Within DFT (LDA), Ba₂CuCl₄I₂ (I4/mmm) is found to have a total magnetic moment per atom of 0.00 μB per atom. Within DFT (LDA), tetragonal rutile vanadium dioxide (-1.2% equibiaxial strain in (110)) is found to have a total magnetic moment per atom of 0.31 μB per atom. Within DFT (r2SCAN), the Co-Cu compound CoCu (P4/nmm) is found to have a total magnetic moment per atom of 0.90 μB per atom. silver chromium disulfide (C2/m) (-2.4% equibiaxial strain in (001)) was studied in AM05, where its total magnetic moment per atom equals 0.00 μB per atom.